First-principles data

| crystal | symmetry | case | functional | remark | result |
|---|---|---|---|---|---|
| V4CsO8 | Cm | - | r²SCAN | - | maximum local spin moment 1.700 μ_B |
| PbCl2 | - | free-standing 2D crystal | RPBE | - | IP 7.4 eV |
| antiperovskite Na3OCl | - | (001)-plane biaxial strain: +2%, cell clamped out of plane | MACE-MPA-0+D3(BJ) (machine-learned potential) | - | E(ε) − E(0) 3.258 meV per atom; average of the two in-plane principal stresses (tension taken as positive) 1.342 GPa |
| Ge4SSe3 | Pmm2 | - | r2SCAN+rVV10 | doubtful: it includes the strain energy of another functional's geometry | formation energy from the elements -0.2 eV per atom |
| CuSnO2 | P4mm | at 2 GPa | r2SCAN+rVV10 | - | D(E) averaged from about 0.2 eV below to about 0.2 eV above E_F 0.382 states/eV per atom; Fermi-surface average of v_F 3.908 10⁵ m/s |
| In2AuPd2Ag | P3m1 | - | PBEsol | - | volume per atom 17 Å^3/atom |
| TiGe | P6_3mc | in the SnGe lattice | LDA | - | second-order elastic constant C11 40.75 GPa; second-order elastic constant C12 24.77 GPa; second-order elastic constant C13 27.19 GPa; second-order elastic constant C33 13.29 GPa; second-order elastic constant C44 10.68 GPa |
| Ni2Si3 | P-3m1 | - | SevenNet-l3i5 (machine-learned potential) | - | volume per atom 12 Å^3/atom |